{"formula": "GeSb4Se4", "sg": "P-3m1, trigonal", "case": "In at the Ge position, 1 in 4", "xc": "r²SCAN+rVV10", "calculated gap between the highest occupied and lowest unoccupied levels [eV]": 0.000}
{"formula": "CoHf3", "sg": "Cmcm, orthorhombic", "case": "neutral vacant Hf site (14-fold site), 24-atom cell", "xc": "DFT-r2SCAN", "remark": "doubtful: a label or description may not fit the structure that was computed", "average outward displacement of the defect's nearest neighbors [Å]": -0.095}
{"formula": "Ga5N3Se3", "sg": "Pmm2, orthorhombic", "xc": "OFR2", "mean density of states in a window of roughly ±0.4 eV centred on E_F [states/eV per atom]": 0.067}
{"formula": "Pd3Mg2Sb", "sg": "P-3m1, trigonal", "xc": "DFT-HSE06", "mean density of states in a window of roughly ±0.2 eV centred on E_F [states/eV per atom]": 0.284}
{"formula": "CdPb2SeTe2(100) surface", "sg": "C2/m, monoclinic", "case": "13.0 Å film", "xc": "DFT-r2SCAN", "specific surface energy [J m-2]": 0.28}
{"formula": "rutile TiO2", "sg": "P42/mnm", "case": "Y substituting for Ti, 1 in 8", "xc": "DFT-PBEsol", "energy of substitution [eV]": 1.59}
{"formula": "Mg2Sn3GeO6", "sg": "Cm", "xc": "r²SCANh", "remark": "doubtful: it includes the strain energy of another functional's geometry", "ΔH_mix relative to MgSn2O3 (C2/m) and MgGe2O3 (C2/m) [meV/atom]": -2.110}
{"formula": "ZrGe2O6(10-11) surface", "sg": "P-31m, trigonal", "case": "12.4 Å film", "xc": "DFT-HSE06", "valence band maximum below the vacuum level [eV]": 8.24}
{"formula": "Rh7ScCa2P3", "sg": "I-4m2, tetragonal", "case": "neutral vacant P site (5-fold site), 26-atom cell", "xc": "DFT-r2SCAN", "average outward displacement of the defect's nearest neighbors [Å]": -0.059, "largest atomic shift in the host crystal [Å]": 0.132}
{"formula": "ordered CuSbSe0.75S0.25Te", "sg": "Pm, monoclinic", "xc": "MACE-MPA-0+D3(BJ) (machine-learned potential)", "formation enthalpy [eV atom⁻¹]": -0.11}
{"formula": "Mo2WSe6", "case": "neutral vacant Mo site (site 1 of 2) in a sheet, 27-atom cell", "xc": "AM05", "remark": "doubtful", "work function Φ [eV]": 5.00}
{"formula": "RbCuMnS2", "sg": "I-4m2", "xc": "DFT-r2SCAN", "net magnetization [μB per atom]": 1.00}